First-principles data

amorphous InGaZnO4, O atom (bonded to 1 In and 2 Ga; 3.93 Å from the defect) at an O vacancy holding two H (charge +2; as one H on metal and a hydroxyl; the missing O was bonded to 2 In and 1 Zn; nearest metals In at 2.0 Å, In at 2.3 Å, Zn at 2.7 Å, Ga at 3.4 Å and Ga at 3.6 Å) by r²SCAN (remark: such values missed their lab check; a learned potential made the glass; the structure isn't a minimum in HSE06) => ¹⁷O quadrupolar coupling constant C_Q 4.15 MHz, EFG tensor asymmetry 0.53